According to r2SCAN, tetragonal Ca4Ir2InGaN2 (space group I4/mmm) (remark: doubtful: the cell and its end members may not have kept one structure) has an energy of mixing from Ca2IrInN and Ca2IrGaN in the P4/mmm structure of 2.364 meV/atom.